Computed values

r2SCAN gives BaCe(BO3)2 (R-3) a net spin moment of 0.00 Bohr magnetons per atom.
r²SCAN+rVV10 gives Tl4OF2 (C2/m) a mean atomic volume of 21.5 Å³ per atom.
r2SCAN predicts that Cu3Au-type TaIr3 has a net spin moment of 0.00 Bohr magnetons per atom.
r2SCAN predicts that YNi2SiP (I4mm) has a formation enthalpy of -1.02 eV atom⁻¹.
r2SCAN gives SrZnGaP2 (R-3m) a density of 4.40 g cm⁻³ and an E_hull (compound itself excluded from the hull) of 14 meV per atom.
r2SCAN predicts that TlAgSe (Pnma) has an electronic part of the relative permittivity (ε_el) of 13.12, a frequency of the softest optical mode at the Brillouin-zone center of 22 cm-1 and a top of the phonon spectrum at Γ with the LO–TO correction applied of 155 cm-1.
PBEsol with the coupling to phonons predicts that CaCuH (Cmcm, orthorhombic) has a linear specific heat coefficient of 2.28 mJ/(mol K²).
r2SCAN predicts that Ru2VGa (I4/mmm) has a formation enthalpy of -0.53 eV atom⁻¹.